Simulation summary

Crystal  System  Method  Remark  Transition level above valence band of 4H-SiC (0/-1) [eV]
C dangling bond (backed by three Si, a C adatom over a second-layer C) with B in place of the C near the interface of SiO2 on the polar faces of 4H-SiC  0.4 Å into the amorphous SiO2 from interface 1, the Si face, (0001), of 4H-SiC against SiO2  HISS  one site in one model; one charge is only metastable; the same calculation in HSE06 missed its lab check  4.35